According to r2SCAN meta-GGA, interstitial He in Hf2Ru12P7 (space group P-6) has a change of the cell's net moment with one He atom added of 0.00 μB. At the r2SCAN meta-GGA level, ScPt2 (space group #141) shows a bulk modulus of 188 GPa.